Relaxed structures from a DFT study of C on Sb's site at the Sb core of the 30° Shockley partial in GaSb (F-43m)

They can include metastable forms and reference structures, such as a clean host or a free molecule. Learned potentials proposed many of the starting structures, and made any amorphous part.

The defect in the dipole's cell (CGa288Sb287, charge +1), relaxed in r2SCAN:
576
Lattice="23.1983 -21.2788 1.0439 21.9976 21.2788 -0.9209 0 0 17.3492" pbc="T T T"
Sb 13.518 10.178 -0.389
Ga 31.043 11.165 -0.36
Ga 16.042 11.049 -0.252
Sb 18.599 6.63 -0.202
Sb 26.13 6.637 -0.169
Ga 21.11 7.509 -0.169
Ga 28.623 7.527 -0.228
Sb 21.089 10.166 -0.185
Sb 28.59 10.182 -0.234
Ga 23.596 11.051 -0.183
Sb 16.073 13.715 -0.22
Ga 18.596 14.59 -0.151
Ga 26.097 14.6 -0.199
Sb 26.271 17.242 -0.169
Ga 18.658 3.974 -0.129
Ga 26.199 3.98 -0.108
Sb 23.602 13.705 -0.143
Sb 18.673 17.25 -0.055
Ga 21.198 18.143 -0.036
Sb 13.983 -0.493 0.132
Ga 16.431 0.435 0.05
Ga 23.823 0.431 0.051
Ga 6.881 -3.377 0.268
Ga 13.922 -3.155 0.254
Ga 29.066 -3.095 0.267
Sb 31.695 -7.505 0.436
Sb 11.49 -4.223 0.43
Sb 34.232 -3.879 0.437
Ga 11.584 -6.825 0.507
Ga 34.214 -6.566 0.537
Sb 9.023 -7.459 0.556
Sb 6.689 -0.62 0.846
Ga 36.78 -3.039 0.931
Ga 4.283 0.407 1.022
Sb 44.604 -0.467 1.18
Ga 42.128 0.44 1.256
Sb 4.6 3.067 1.3
Sb 36.939 -0.393 1.42
Ga 7.13 3.992 1.381
Sb 7.183 6.651 1.485
Ga 37.32 4.057 1.627
Sb 37.355 6.695 1.664
Ga 9.719 7.496 1.693
Sb 12.354 3.037 1.831
Sb 34.832 3.227 1.83
Ga 32.347 7.614 1.785
Sb 32.313 10.264 1.791
Ga 12.257 11.094 1.753
Ga 14.858 3.968 1.949
Sb 14.808 6.63 1.86
Sb 29.883 6.651 1.932
Sb 17.313 10.174 1.93
Ga 27.337 11.055 1.944
Sb 10.362 -0.716 1.989
Ga 29.947 3.992 2.005
Sb 22.368 6.623 2.01
Ga 17.325 7.512 1.952
Ga 24.87 7.507 2.001
Sb 24.841 10.162 1.986
Ga 19.83 11.051 1.981
Sb 19.851 13.713 2.021
Sb 27.341 13.703 1.96
Ga 22.364 14.597 2.032
Ga 25.017 18.141 2.043
Sb 32.524 -0.433 2.135
Sb 19.931 3.084 2.064
Sb 27.461 3.095 2.064
Ga 22.434 3.966 2.076
Sb 22.479 17.255 2.1
Sb 25.127 -0.453 2.211
Ga 20.078 0.432 2.238
Ga 27.621 0.438 2.169
Ga 22.777 -17.277 2.347
Sb 17.585 -0.457 2.28
Ga 12.711 0.425 2.25
Sb 20.271 -18.172 2.388
Sb 22.842 -14.619 2.437
Ga 25.356 -13.74 2.442
Ga 22.829 -6.647 2.442
Sb 15.196 -4.009 2.442
Sb 22.761 -3.99 2.37
Ga 17.694 -3.114 2.376
Ga 25.267 -3.109 2.376
Ga 17.851 -13.712 2.501
Sb 17.854 -11.061 2.526
Sb 25.376 -11.077 2.477
Ga 20.353 -10.182 2.478
Ga 27.889 -10.191 2.523
Sb 20.326 -7.526 2.458
Sb 27.88 -7.529 2.496
Ga 15.296 -6.661 2.53
Sb 30.354 -3.978 2.48
Ga 32.867 -3.052 2.534
Ga 30.397 -6.64 2.578
Ga 10.323 -3.304 2.614
Sb 32.944 -11.101 2.687
Ga 12.839 -10.215 2.659
Sb 12.821 -7.578 2.689
Sb 35.48 -7.503 2.741
Sb 7.812 -4.063 2.726
Ga 34.811 0.714 2.671
Ga 7.845 -6.695 2.812
Ga 8.09 0.388 2.933
Ga 38.013 -6.658 2.981
Sb 38.075 -3.994 3.076
Ga 40.625 -3.134 3.164
Sb 3.079 -0.471 3.201
Ga 0.602 0.441 3.278
Sb 40.893 -0.477 3.409
Ga 38.424 0.393 3.521
Sb 8.425 3.022 3.514
Sb 38.542 3.085 3.742
Ga 10.983 3.867 3.919
Sb 10.991 6.562 3.893
Ga 36.109 7.562 3.851
Sb 13.517 10.174 3.949
Ga 33.622 4.194 3.982
Sb 33.578 6.805 3.97
Ga 13.51 7.492 4.003
Ga 31.087 11.072 4.016
Sb 18.592 6.625 4.138
Ga 28.63 7.525 4.109
Sb 28.593 10.176 4.102
Ga 16.04 11.056 4.086
Sb 16.067 13.726 4.121
Sb 16.142 3.083 4.161
Sb 31.207 3.101 4.158
Ga 18.656 3.966 4.214
Ga 26.199 3.97 4.229
Sb 26.136 6.627 4.167
Ga 21.103 7.504 4.171
Sb 21.084 10.163 4.154
Ga 23.591 11.046 4.157
Sb 23.61 13.705 4.192
Ga 18.594 14.593 4.192
Ga 26.119 14.583 4.151
Sb 26.174 17.242 4.231
Ga 31.278 0.417 4.312
Sb 23.706 3.085 4.255
Sb 18.68 17.253 4.285
Ga 21.213 18.143 4.288
Sb 21.379 -0.455 4.393
Sb 28.806 -0.452 4.392
Ga 16.275 0.435 4.424
Ga 23.869 0.431 4.371
Sb 24.016 -18.173 4.509
Ga 26.544 -17.289 4.509
Sb 18.982 -3.995 4.546
Ga 21.482 -3.111 4.522
Sb 13.773 -0.484 4.535
Ga 19.026 -17.277 4.573
Sb 26.608 -14.625 4.612
Ga 21.589 -13.731 4.612
Sb 21.602 -11.071 4.645
Ga 24.111 -10.192 4.641
Sb 24.09 -7.532 4.622
Ga 26.601 -6.654 4.65
Ga 19.067 -6.649 4.626
Sb 26.538 -3.995 4.569
Ga 13.986 -3.135 4.64
Ga 29.049 -3.099 4.611
Sb 19.087 -14.617 4.653
Ga 29.125 -13.727 4.686
Sb 29.161 -11.062 4.708
Ga 16.598 -10.181 4.701
Sb 16.572 -7.53 4.686
Sb 14.111 -11.085 4.795
Ga 31.687 -10.18 4.828
Sb 31.702 -7.502 4.772
Sb 34.254 -3.879 4.772
Ga 11.542 -6.659 4.851
Ga 34.224 -6.567 4.871
Sb 11.505 -3.994 4.864
Sb 9.062 -7.563 4.976
Ga 6.679 -3.155 5.022
Sb 6.926 -0.49 5.192
Ga 34.896 0.715 5.188
Ga 36.827 -3.08 5.25
Ga 4.432 0.439 5.328
Sb 44.532 -0.465 5.549
Ga 42.049 0.44 5.64
Sb 4.603 3.097 5.63
Sb 37.181 -0.46 5.705
Ga 7.148 3.96 5.681
Sb 7.197 6.63 5.802
Ga 37.345 4.063 5.924
Sb 37.361 6.7 6.001
Ga 9.725 7.494 6.022
Sb 34.867 3.22 6.079
Ga 12.259 11.096 6.09
Sb 12.311 3.018 6.186
Sb 14.793 6.613 6.204
Ga 32.349 7.589 6.185
Sb 32.331 10.223 6.185
Ga 14.836 3.944 6.293
Ga 29.936 3.991 6.307
Sb 22.371 6.623 6.346
Sb 29.876 6.647 6.275
Ga 17.314 7.5 6.291
Ga 24.872 7.502 6.334
Sb 17.307 10.165 6.265
Sb 24.839 10.157 6.323
Ga 19.824 11.042 6.319
Ga 27.339 11.035 6.285
Sb 27.327 13.684 6.322
Sb 32.745 -0.374 6.416
Sb 19.939 3.086 6.402
Sb 27.452 3.09 6.407
Ga 22.44 3.967 6.414
Sb 19.853 13.703 6.356
Ga 22.367 14.588 6.37
Ga 24.945 18.151 6.425
Ga 20.11 0.434 6.537
Sb 22.438 17.248 6.455
Sb 17.629 -0.461 6.557
Sb 25.088 -0.458 6.577
Ga 27.57 0.434 6.551
Sb 20.259 -18.172 6.729
Ga 22.768 -17.274 6.686
Sb 22.744 -3.992 6.712
Ga 17.739 -3.116 6.719
Ga 25.252 -3.113 6.715
Sb 22.836 -14.616 6.775
Ga 17.855 -13.705 6.833
Ga 25.35 -13.731 6.779
Sb 25.377 -11.069 6.813
Ga 20.351 -10.18 6.818
Sb 20.32 -7.524 6.802
Sb 27.89 -7.519 6.834
Ga 22.824 -6.65 6.784
Sb 15.258 -4.015 6.799
Sb 30.378 -3.956 6.81
Ga 12.559 0.412 6.762
Sb 17.85 -11.054 6.866
Ga 27.893 -10.183 6.865
Ga 15.313 -6.669 6.863
Ga 30.41 -6.624 6.912
Ga 32.895 -3.013 6.854
Sb 32.947 -11.103 7.022
Ga 12.846 -10.225 6.967
Sb 12.833 -7.589 6.961
Sb 35.479 -7.502 7.082
Ga 10.296 -3.273 7.142
Ga 7.818 -6.712 7.172
Sb 7.802 -4.074 7.247
Ga 38.01 -6.653 7.332
Sb 38.072 -3.987 7.44
Ga 40.627 -3.123 7.514
Sb 3.125 -0.458 7.478
Ga 7.94 0.459 7.499
Ga 0.648 0.447 7.565
Sb 10.29 -0.683 7.757
Sb 40.783 -0.457 7.804
Sb 8.392 3.075 7.884
Ga 38.291 0.478 7.955
Sb 38.516 3.139 8.092
Sb 10.982 6.574 8.235
Ga 36.107 7.572 8.191
Ga 10.972 3.886 8.274
Ga 33.639 4.032 8.308
Sb 33.614 6.693 8.32
Ga 13.506 7.496 8.343
Sb 13.517 10.176 8.287
Sb 28.588 10.164 8.448
Ga 16.043 11.049 8.424
Ga 31.07 11.085 8.365
Sb 16.157 3.079 8.497
Sb 31.175 3.129 8.488
Ga 18.66 3.975 8.549
Sb 18.598 6.631 8.475
Sb 26.125 6.626 8.508
Ga 21.108 7.506 8.508
Ga 28.62 7.513 8.453
Sb 21.084 10.164 8.493
Ga 23.591 11.043 8.498
Sb 16.078 13.716 8.455
Sb 23.6 13.701 8.538
Ga 18.604 14.591 8.526
Ga 26.104 14.579 8.512
Ga 31.405 0.484 8.559
Sb 23.702 3.082 8.597
Ga 26.196 3.972 8.57
Sb 26.14 17.234 8.589
Sb 18.698 17.251 8.626
Sb 21.328 -0.456 8.747
Sb 28.91 -0.442 8.691
Ga 16.446 0.44 8.734
Ga 23.82 0.427 8.727
Ga 21.233 18.144 8.66
Sb 24.02 -18.169 8.84
Ga 26.541 -17.273 8.848
Sb 14.005 -0.492 8.825
Ga 19.025 -17.274 8.917
Sb 26.609 -14.616 8.945
Sb 18.975 -3.991 8.912
Sb 26.548 -3.985 8.901
Ga 21.476 -3.111 8.874
Ga 29.063 -3.095 8.94
Sb 19.084 -14.614 8.992
Ga 29.139 -13.752 9.014
Ga 21.587 -13.731 8.952
Sb 21.606 -11.071 8.981
Sb 29.164 -11.079 9.041
Ga 16.588 -10.185 9.047
Ga 24.115 -10.191 8.98
Sb 16.558 -7.532 9.038
Sb 24.097 -7.53 8.958
Ga 19.054 -6.648 8.971
Ga 26.608 -6.645 8.984
Ga 14.016 -3.156 8.983
Sb 14.088 -11.059 9.144
Sb 31.696 -7.506 9.11
Sb 34.236 -3.878 9.108
Ga 31.686 -10.186 9.164
Ga 11.605 -6.834 9.178
Ga 34.215 -6.567 9.211
Sb 11.609 -4.224 9.191
Sb 9.068 -7.565 9.322
Ga 6.627 -3.146 9.509
Ga 36.786 -3.041 9.601
Sb 6.663 -0.467 9.623
Ga 4.229 0.467 9.725
Sb 44.619 -0.464 9.864
Ga 42.138 0.437 9.932
Sb 4.573 3.109 9.979
Sb 36.942 -0.395 10.092
Ga 7.131 3.962 10.059
Sb 7.186 6.63 10.16
Ga 37.322 4.055 10.302
Sb 37.356 6.694 10.341
Ga 9.718 7.489 10.37
Ga 12.256 11.09 10.428
Sb 12.347 3.033 10.509
Sb 34.833 3.225 10.505
Sb 14.805 6.627 10.537
Ga 32.349 7.613 10.492
Sb 32.316 10.261 10.534
Ga 14.852 3.965 10.624
Sb 29.884 6.652 10.615
Ga 17.323 7.511 10.629
Sb 17.312 10.173 10.607
Ga 27.34 11.056 10.623
Sb 10.358 -0.714 10.687
Sb 19.931 3.085 10.742
Sb 27.462 3.095 10.743
Ga 29.948 3.993 10.684
Sb 22.369 6.624 10.687
Ga 24.871 7.508 10.677
Sb 24.843 10.163 10.664
Ga 19.829 11.051 10.66
Sb 19.853 13.713 10.7
Sb 27.345 13.704 10.668
Ga 22.366 14.596 10.719
Sb 32.524 -0.434 10.807
Ga 27.621 0.438 10.845
Ga 22.434 3.967 10.753
Sb 22.478 17.253 10.83
Ga 25.015 18.14 10.829
Sb 25.127 -0.453 10.887
Ga 12.712 0.421 10.937
Ga 20.082 0.433 10.918
Ga 22.778 -17.276 11.025
Sb 22.763 -3.991 11.047
Sb 17.593 -0.458 10.965
Sb 20.273 -18.174 11.063
Sb 22.842 -14.619 11.111
Ga 25.355 -13.739 11.123
Sb 20.327 -7.527 11.135
Ga 22.83 -6.649 11.118
Ga 17.708 -3.114 11.084
Ga 25.267 -3.108 11.051
Ga 17.852 -13.712 11.175
Sb 17.854 -11.061 11.201
Sb 25.376 -11.077 11.153
Ga 20.354 -10.183 11.153
Ga 27.89 -10.192 11.195
Sb 27.88 -7.53 11.169
Ga 15.297 -6.661 11.216
Sb 15.213 -4.008 11.188
Sb 30.354 -3.979 11.151
Ga 32.868 -3.053 11.205
Ga 12.838 -10.205 11.346
Ga 30.396 -6.641 11.251
Ga 10.321 -3.308 11.317
Ga 34.813 0.71 11.342
Sb 32.943 -11.106 11.362
Sb 12.817 -7.567 11.383
Sb 35.48 -7.506 11.415
Ga 7.846 -6.685 11.522
Ga 38.013 -6.66 11.654
Sb 7.824 -4.055 11.696
Sb 38.076 -3.996 11.747
Ga 8.106 0.378 11.726
Ga 40.626 -3.135 11.835
Sb 3.083 -0.469 11.908
Ga 0.605 0.441 11.971
Sb 40.895 -0.478 12.082
Ga 38.426 0.39 12.193
Sb 8.421 3.017 12.218
Sb 38.544 3.082 12.416
Ga 36.112 7.565 12.528
Ga 10.98 3.855 12.607
Sb 10.988 6.553 12.57
Sb 13.513 10.169 12.625
Ga 33.627 4.183 12.664
Sb 33.586 6.793 12.659
Ga 13.505 7.485 12.68
Ga 31.068 11.166 12.735
Sb 16.135 3.078 12.837
Sb 31.209 3.098 12.835
Sb 18.592 6.623 12.814
Sb 26.142 6.639 12.844
Ga 21.104 7.506 12.848
Ga 28.635 7.542 12.789
Sb 21.089 10.165 12.831
Sb 28.601 10.198 12.784
Ga 16.035 11.051 12.763
Ga 23.597 11.053 12.837
Sb 16.061 13.721 12.796
Sb 23.71 3.091 12.931
Ga 18.651 3.965 12.891
Ga 26.202 3.98 12.906
Sb 23.615 13.708 12.874
Ga 18.586 14.589 12.868
Ga 26.116 14.604 12.861
Ga 23.873 0.436 13.048
Ga 31.28 0.414 12.986
Sb 18.656 17.25 12.968
Sb 26.289 17.249 12.983
Ga 21.179 18.14 12.983
Sb 21.386 -0.453 13.071
Sb 28.807 -0.453 13.067
Ga 16.269 0.43 13.104
Sb 24.014 -18.172 13.19
Ga 19.028 -17.278 13.247
Ga 26.541 -17.286 13.211
Sb 19.001 -3.996 13.238
Sb 26.542 -3.996 13.243
Ga 21.496 -3.109 13.205
Sb 13.765 -0.492 13.218
Sb 19.09 -14.619 13.327
Sb 26.606 -14.624 13.297
Ga 21.591 -13.732 13.287
Sb 21.604 -11.072 13.32
Ga 24.113 -10.193 13.318
Sb 24.092 -7.533 13.297
Ga 19.068 -6.651 13.305
Ga 26.602 -6.654 13.323
Ga 29.052 -3.1 13.284
Ga 29.126 -13.73 13.355
Sb 29.16 -11.064 13.379
Ga 16.602 -10.183 13.38
Sb 16.573 -7.533 13.368
Sb 31.701 -7.503 13.445
Sb 34.252 -3.881 13.443
Ga 13.9 -3.144 13.359
Sb 14.115 -11.081 13.475
Ga 31.686 -10.181 13.501
Ga 11.507 -6.616 13.52
Ga 34.222 -6.568 13.544
Sb 11.38 -3.957 13.643
Sb 9.013 -7.445 13.751
Ga 36.823 -3.083 13.92
Ga 34.899 0.705 13.858
Sb 6.977 -0.595 13.98
Ga 4.481 0.383 14.032
Ga 6.915 -3.345 14.24
Sb 44.519 -0.468 14.23
Ga 42.04 0.442 14.316
Sb 4.62 3.061 14.309
Sb 37.183 -0.464 14.376
Ga 7.143 3.977 14.368
Sb 7.193 6.642 14.478
Ga 37.347 4.06 14.597
Sb 37.366 6.698 14.674
Ga 9.725 7.495 14.696
Sb 34.873 3.206 14.755
Ga 12.256 11.095 14.765
Sb 12.288 2.972 14.868
Sb 14.783 6.594 14.879
Sb 29.878 6.651 14.95
Ga 32.347 7.601 14.859
Sb 17.301 10.155 14.939
Sb 32.33 10.24 14.857
Ga 14.814 3.918 14.969
Ga 29.939 3.994 14.981
Sb 22.389 6.645 15.02
Ga 17.304 7.489 14.965
Ga 24.894 7.545 15.008
Sb 24.883 10.211 14.998
Ga 19.818 11.035 14.993
Ga 27.391 11.132 14.959
Sb 19.843 13.696 15.03
Sb 27.431 13.807 14.999
Ga 22.354 14.583 15.044
Sb 32.746 -0.378 15.09
Sb 19.946 3.095 15.075
Sb 27.455 3.093 15.081
Ga 22.448 3.984 15.087
Sb 22.421 17.24 15.132
Ga 24.933 18.115 15.098
Sb 17.632 -0.458 15.231
Ga 20.114 0.441 15.212
Ga 27.573 0.436 15.226
Sb 25.093 -0.457 15.252
Sb 20.257 -18.171 15.406
Ga 22.767 -17.275 15.366
Sb 22.758 -3.992 15.389
Ga 17.729 -3.113 15.393
Ga 25.262 -3.111 15.391
Ga 12.489 0.342 15.432
Sb 22.837 -14.617 15.452
Ga 17.859 -13.708 15.508
Ga 25.351 -13.734 15.464
Sb 17.856 -11.058 15.541
Sb 25.378 -11.071 15.491
Ga 20.355 -10.182 15.494
Ga 27.893 -10.183 15.537
Sb 20.325 -7.527 15.478
Sb 27.89 -7.519 15.507
Ga 15.299 -6.672 15.537
Ga 22.828 -6.649 15.46
Sb 15.244 -4.018 15.473
Sb 30.378 -3.957 15.484
Ga 32.896 -3.016 15.528
Ga 12.845 -10.206 15.638
Sb 12.812 -7.57 15.627
Ga 30.41 -6.625 15.585
Sb 32.945 -11.102 15.696
Sb 35.474 -7.503 15.756
Ga 7.811 -6.14 15.874
C 7.832 -4.083 15.908
Ga 9.768 -3.446 15.884
Ga 38.005 -6.654 16.006
Sb 38.055 -3.988 16.116
Ga 40.601 -3.121 16.188
Sb 3.109 -0.487 16.151
Ga 0.644 0.446 16.239
Ga 7.956 0.53 16.196
Sb 10.206 -0.796 16.416
Sb 40.773 -0.457 16.478
Ga 38.282 0.479 16.63
Sb 8.403 3.122 16.569
Sb 38.514 3.139 16.767
Ga 10.981 3.899 16.949
Sb 10.988 6.583 16.909
Ga 36.109 7.572 16.86
Ga 33.641 4.025 16.977
Sb 33.619 6.684 16.981
Ga 13.508 7.5 17.016
Ga 31.407 0.482 17.233
Sb 16.154 3.075 17.169
Sb 31.176 3.127 17.16
Sb 23.705 3.088 17.269
Sb 21.331 -0.453 17.42
Sb 28.912 -0.443 17.365
Sb 24.026 -18.172 17.516
Ga 26.558 -17.301 17.526
Ga 21.481 -3.108 17.543
Ga 19.022 -17.273 17.593
Sb 26.613 -14.635 17.622
Ga 21.587 -13.731 17.628
Sb 24.099 -7.529 17.633
Ga 19.054 -6.648 17.642
Sb 18.982 -3.991 17.574
Sb 26.553 -3.986 17.578
Sb 19.084 -14.614 17.668
Ga 29.132 -13.743 17.688
Sb 21.608 -11.071 17.658
Sb 29.161 -11.073 17.716
Ga 16.591 -10.187 17.718
Ga 24.116 -10.189 17.656
Sb 16.557 -7.534 17.705
Ga 26.61 -6.646 17.659
Sb 14.091 -11.059 17.808
Ga 31.685 -10.185 17.838
